We ran DFT (r2SCAN) on Mn2 O7 P1 V1 in Cm, monoclinic and found that its largest single-site spin moment (m_max) is 4.193 μB.